Computed values

compound  symmetry  method  result
RbRa2Ni2F9  R3m  r2SCAN+U  cell volume per atom 15.1 Å³/atom
Bi4Rh6Sr  P-6m2, No. 187  r2SCAN  average imaginary part of the interband relative permittivity (800–2500 nm) 31
PbLiRbCl6  P312, No. 149  r2SCAN+rVV10  electron effective mass for density of states calculations 1.3 m_e; effective density of states in the conduction band at 300 K 3.7e+19 cm^-3; energy separation to the next conduction band 4.85 eV; hole effective mass mh* 8.9 m_e; valence-band density-of-states effective mass 25 m_e; effective valence band density of states (300 K) 3.1e+21 cm^-3
Ta6EuO16  Amm2, No. 38  r2SCAN  5d orbital population per Eu atom (occupied states) 0.8; europium 5d band centre (filled states only, Fermi level at zero) -6.13 eV; 4f orbital population per Eu atom (occupied states) 6.8; europium 4f band centre (filled states only, Fermi level at zero) -0.14 eV; 5d orbital population per Ta atom (occupied states) 2.3; tantalum 5d band centre (filled states only, Fermi level at zero) -7.07 eV
Si3CCl8  P-1, No. 2  r2SCAN+SOC  r²SCAN bandgap including SOC 4.99 eV
C12H12BN8Tl  P-1  r2SCAN+rVV10 shifted to the HSE06 gap  direct absorption onset at α = 1 μm⁻¹ 5.26 eV; theoretical onset–gap separation (E_onset − E_gap) 0.06 eV; direct absorption onset at α = 10 μm⁻¹ 5.37 eV; direct absorption coefficient at 589 nm 0.00 per μm; ideal solar cell efficiency for a 0.5 μm thick absorber with direct absorption only 0.0 %
Bi5TiY3  P63/mcm, No. 193  r2SCAN+rVV10  EFG tensor eigenvalue Vzz for Y 1.71 ×10²¹ V/m²; electric field gradient asymmetry η at the yttrium nucleus 0.06; EFG tensor eigenvalue Vzz for Ti -4.06 ×10²¹ V/m²; electric field gradient asymmetry η at the titanium nucleus 0.00; abs(CQ) for Ti 24.2 MHz; maximum titanium nuclear quadrupole resonance (NQR) frequency 5.19 MHz
Al3Ni2MgLa2  Cm, No. 8  r2SCAN  5d orbital population per La atom (occupied states) 2.4; lanthanum 5d band centre (filled states only, Fermi level at zero) -2.06 eV; 4f orbital population per La atom (occupied states) 0.2; lanthanum 4f band centre (filled states only, Fermi level at zero) -1.45 eV; 3d orbital population per Ni atom (occupied states) 8.9; nickel 3d band centre (filled states only, Fermi level at zero) -2.03 eV
BaZnGa2  R-3m  r2SCAN  wavelength of the reflectance dip 470 nm; dip reflectance 45 %
Ti2NaI6  C2, No. 5  HSE06  theoretical minimum direct band gap 1.05 eV; theoretical band gap including spin-orbit coupling 1.00 eV
AlPtTa2  Immm, No. 71  r2SCAN  cell volume per atom 16.2 Å³/atom
CrCe2N3  Immm, No. 71  r2SCAN  5d orbital population per Ce atom (occupied states) 1.7; cerium 5d band centre (filled states only, Fermi level at zero) -3.20 eV; 4f orbital population per Ce atom (occupied states) 1.0; cerium 4f band centre (filled states only, Fermi level at zero) -1.57 eV; 3d orbital population per Cr atom (occupied states) 4.5; chromium 3d band centre (filled states only, Fermi level at zero) -2.30 eV
AlPd6Mn5  Immm, No. 71  r2SCAN  largest magnetic moment from the spin density integrated over an atomic sphere 4.15 μ_B
C12H14Cl4CuF2N2  P21/c, No. 14  r2SCAN+rVV10  theoretical bandgap energy 0.99 eV
CaEuCN2Br2  Cm, No. 8  r2SCAN shifted to the HSE06 gap  n(0) 1.86; clamped-ion dielectric permittivity ε(∞) 3.44; index of refraction at 589 nm 1.90; static electronic birefringence 0.221; 589 nm birefringence 0.239; νd 21
C24H34Cl2N4NiO4P2S4  P-1, No. 2  r2SCAN+rVV10  nearest-neighbour C–S distance 1.72 Å; nearest-neighbour C–Cl distance 1.74 Å; nearest-neighbour N–Ni distance 1.89 Å; nearest-neighbour P–S distance 1.94 Å
PbNiLu  P-62m, No. 189  r2SCAN  formation energy per atom -0.44 eV per atom
K3SbSe3  P213, No. 198  r2SCAN+rVV10  electron effective mass for density of states calculations 11 m_e; effective density of states in the conduction band at 300 K 8.6e+20 cm^-3; energy separation to the next conduction band 0.00 eV; hole effective mass mh* 9.6 m_e; valence-band density-of-states effective mass 15 m_e; effective valence band density of states (300 K) 1.5e+21 cm^-3
NiGdC2  Amm2, No. 38  r2SCAN  G 100 GPa; Young's modulus 249 GPa; ν 0.24; D_calc 8.01 g/cm^3; bulk modulus −V(∂P/∂V) 154 GPa; universal anisotropy index A^U 0.35
Sn2ScNaF8  P-1, No. 2  r2SCAN+rVV10 shifted to the HSE06 gap  principal refractive index at 589 nm (27° from a) 1.63; principal refractive index at 589 nm (axis inclined 40° to c) 1.68; principal refractive index at 589 nm (axis inclined 57° to c) 1.69
IrLa3Se2  Fddd, No. 70  r2SCAN+rVV10  average atomic basin volume of lanthanum from Bader analysis 22.6 Å³; average atomic basin volume of iridium from Bader analysis 33.9 Å³; average atomic basin volume of selenium from Bader analysis 33.5 Å³
C4H4BrCuO4PS  P21/c, No. 14  r2SCAN+rVV10  EFG tensor eigenvalue Vzz for S 15.6 ×10²¹ V/m²; electric field gradient asymmetry η at the sulfur nucleus 0.48; abs(CQ) for S 26.2 MHz; maximum sulfur nuclear quadrupole resonance (NQR) frequency 13.6 MHz; EFG tensor eigenvalue Vzz for Br 74.8 ×10²¹ V/m²; electric field gradient asymmetry η at the bromine nucleus 0.09
C9H12N2O2S  P21, No. 4  r2SCAN+rVV10  2p orbital population per C atom (occupied states) 2.9; mean energy of the filled carbon 2p states measured from the valence band edge -4.35 eV; 1s orbital population per H atom (occupied states) 0.7; mean energy of the filled hydrogen 1s states measured from the valence band edge -5.38 eV; 2p orbital population per O atom (occupied states) 4.8; mean energy of the filled oxygen 2p states measured from the valence band edge -3.62 eV
Zn3CaCs4F12  R-3m, No. 166  r2SCAN  electron band mass 0.51 m_e